Computed values

When a 5-atom Cu cluster on Si(110), with one H on each top Si atom (lowest form found, unreacted with the surface) is calculated with r²SCAN+rVV10 (remark: this method missed its lab check; includes a change of depth between the clusters; a larger cell may hold a lower, longer shape; rests on an intact structure that is metastable against reacting with the surface), the adatom detachment energy (one atom, final state an isolated adatom) is 0.24 eV.
When Ti(C6H6)2* dissociation into Ti(C6H6)* and C6H6* on the N/Ti-terminated TiN(100) surface is calculated with harmonic transition-state theory on RPBE//rev-vdW-DF2 (remark: the path may rise further; only an estimate, as no saddle converged), the base-10 logarithm of the per-site reverse rate constant in s⁻¹ at 300 °C and unit coverages is 0.3 and the log10 of the reaction probability per incident gas molecule at 300 °C is -23.1.
When an O atom (neighbours Ga at 1.83 Å (which has 4 O), Ga at 1.83 Å (4 O), Ga at 2.08 Å (5 O)) in amorphous gallium zinc oxide with an atomic Ga:Zn ratio of 1:2 (quenched, defect-free, sample ID 1, 1 eV broadening applied, energy calibrant: measured ZnO peak) is calculated with LAK with a full core hole on r²SCAN geometries (remark: such values missed their lab check; a learned potential made the glass), the oxygen K-edge XAS onset (0.25 Mb cross-section threshold) is 532.48 eV, the O K-edge XAS intensity-weighted average energy (IWAE, 528–548 eV) is 538.67 eV, the O K-edge XANES peak energy (peak 1 of 3) is 534.8 eV, the energy of the 2nd of 3 peaks in the O K-edge XANES is 538.6 eV and the energy position of peak 3 of 3 in the O K-edge absorption spectrum is 541.9 eV.
We ran optB88-vdW//rev-vdW-DF2 on HI* dissociation into H* and I* on CH2CHCH2-covered Rh(111) (CH2CHCH2 coverage 3.0 nm⁻²) (A = 1.01 nm²) (remark: not checked against measurements; an adsorbed state may be short-lived) and found that its reaction energy E_rxn, non-interacting separate adsorbates is -1.94 eV.